First-principles data

Task: estimate the rev-vdW-DF2 result for Ti(CH₃)₂(a) → Ti(CH₂)(CH₃)(a) + H(a) on Ti₅Si₃(0001)-Si/Ti (remark: the program warned about an electronic state).
Answer: transition-state C–H bond length for the bond being broken 1.58 Å, imaginary frequency of the transition state (magnitude, rigid slab) 1166 cm-1, net Bader charge of the adsorbate at the transition state -0.28 e and ΔZPE‡ (forward) -0.16 eV

Task: estimate the rev-vdW-DF2 result for CH₃CCH₂(a) → CH₂CCH₂(a) + H(a) on HfN(100)-Hf/N.
Answer: transition-state C–H bond length for the bond being broken 1.62 Å, imaginary frequency of the transition state (magnitude, rigid slab) 943 cm-1, net Bader charge of the adsorbate at the transition state -1.32 e and ΔZPE‡ (forward) -0.16 eV

Q: What does rev-vdW-DF2 give for the reaction chd* → cyclo[CH₂CHCHCHCHCH]* + H* on Mo(110) precovered with 10.7 CO per nm² (1.12 nm² cell, chd: 1,3-cyclohexadiene)?
A: The transition-state C–H bond length for the bond being broken is 1.66 Å, the imaginary frequency of the transition state (magnitude, rigid slab) is 647 cm-1, the net Bader charge of the adsorbate at the transition state is -0.57 e and the ΔZPE‡ (forward) is -0.11 eV.

Q: What does rev-vdW-DF2 give for the reaction CHOH* → COH* + H* on Al-terminated D023-ZrAl3(110)?
A: The transition-state C–H bond length for the bond being broken is 1.61 Å, the imaginary frequency of the transition state (magnitude, rigid slab) is 898 cm-1, the net Bader charge of the adsorbate at the transition state is -1.87 e and the ΔZPE‡ (forward) is -0.15 eV.